At the r2SCAN+rVV10 level, acetylacetone (enol) adsorbed on Cu(100), with half a layer of Cl in fourfold hollows (c(2×2)) (0.99 intact molecules per nm²) shows a shortest nonbonded distance from adsorbate C to surface Cl of 3.37 Å.